Calculations on the reaction Ir(MeCp)(chd)* → Ir(cyclo[CH2CHCHCHCHCH])(MeCp)* + H* on Ir(111) (chd: 1,3-cyclohexadiene) with optB88-vdW//rev-vdW-DF2 (remark: the same calculation in rev-vdW-DF2 missed its lab check) yield a transition-state energy relative to the adsorbed reactant of 0.49 eV and an Ea,app (from the gas-phase reactant) of -0.78 eV.
Calculations on one NO molecule in organosilicate glass (SiCOH) with CH3/Si = 1/3 (Si30C10O55H30 model) (at the bottleneck of one simulation cell, centered 1.45 Å from the nearest atom of the unperturbed glass, shortest guest–host contact N···H 2.37 Å) with PBE0-D3(BJ) on r²SCAN+rVV10 geometries (remark: not checked against measurements; the glass is a bond-switching model; the search can miss sites where the gas takes an electron or reacts; a lower site may be missing) yield a bottleneck energy of the easiest diffusion path through the glass, relative to the most stable site of 0.64 eV.
With HSE06 on r²SCAN+rVV10 geometries, we obtain for the antipolar Pbca phase of ZrO2 (in-plane cell vectors of the polar phase's (111) plane scaled by -2% biaxial strain, own orientation of lowest energy) (remark: not checked against measurements) a total energy difference with respect to the Pca2_1 ferroelectric film of -14.5 meV per formula unit.
With PBEsol, we obtain for wurtzite ZnO doped with 25% Be on the cation sites ((0001) film, 0% biaxial strain, one Zn36Be12O48 SQS) (remark: the same calculation in r2SCAN+rVV10 missed its lab check) an optical dielectric constant normal to the c-axis of 4.31 and an electronic dielectric constant along [0001] of 4.41.